First-principles data

Q: What does r²SCAN+rVV10 give for As5 In1 Re3 Te1 (space group Fmm2, No. 42)?
A: The B0 is 162 GPa.

Task: estimate the r2SCAN meta-GGA result for the (110) surface of Ni2BeSi (space group Fm-3m) (no spin).
Answer: work function Φ 5.05 eV

Q: What does RPBE give for a (310)-oriented Co1 Fe1 Si2 surface (space group Fm-3m, No. 225)?
A: The RPBE-calculated hydrogen adsorption energy ΔE_H* is -0.67 eV.

Q: What does HSE06 hybrid DFT give for Dy4 In3 Se8 Tl1 (space group P-6m2, No. 187) (remark: 4f levels left out)?
A: The bandgap calculated with spin–orbit coupling (SOC) is 1.03 eV.

Task: estimate the r2SCAN meta-GGA result for Be7 C2 N2 (space group P-4m2, No. 115).
Answer: volume 6.8 A^3/atom

Q: What does HSE06+D3 give for Cd1 F8 H16 In5 O16 Pb1 Tl1 (space group P-1, No. 2)?
A: The calculated band gap is 3.30 eV.

Task: estimate the HSE06 hybrid DFT result for Mg1 S3 Zn2 (space group Cmc21, No. 36).
Answer: total magnetic moment per atom 0.00 μ_B/atom

Q: What does DD-r²SCANH with spin-orbit coupling give for Al1 B6 O18 Sr6 Y1 (space group R-3, No. 148)?
A: The calculated band gap is 8.70 eV.

Q: What does HSE06 hybrid DFT give for Hf2N2Te (space group P63/mmc)?
A: The enthalpy of formation is -1.55 eV atom⁻¹.

Task: estimate the r²SCAN+U result for Ca1 Mn3 O8 Si2 (space group Pmn21, No. 31).
Answer: density 3.77 g cm⁻³ and energy above the lowest-energy combination of other phases 3 meV per atom

Q: What does r²SCAN+rVV10 give for Cd1 S1 (space group C2/m, No. 12)?
A: The enthalpy of formation is -0.71 eV atom⁻¹.
Experiment gives Cd1 S1 (P63mc) a formation enthalpy of -161.9 kJ/mol (single crystal, 298 K).

Q: What does r²SCAN+U give for a (11-1)-oriented Cr2 O13 P4 surface (space group P21/c, No. 14)?
A: The ionization potential (IP) is 6.74 eV.

Task: estimate the r2SCAN meta-GGA result for Ca1 Pd5 (space group P6/mmm, No. 191).
Answer: density 8.85 g cm⁻³, energy above the lowest-energy combination of other phases 8 meV per atom, cohesive energy Ec 4.14 eV atom⁻¹ and density of states at the Fermi energy 0.89 per eV per atom

Task: estimate the r2SCAN meta-GGA result for Fe2 Pd1 (space group P63/mmc, No. 194).
Answer: max. atomic moment 2.92 μB, magnetisation μ0M 1.75 T, abs(P(EF)) 60 % and lowest energy among non-FM spin configurations, referenced to FM 97 meV per magnetic atom

Task: estimate the r2SCAN meta-GGA result for a (213)-oriented Ac1 Ni1 Ru1 surface (space group Imma, No. 74).
Answer: work function Φ 2.95 eV

Task: estimate the r2SCAN meta-GGA result for the (001) surface of BaCa4Cu2N4 (space group P4/ncc).
Answer: surface energy γ 0.82 J/m²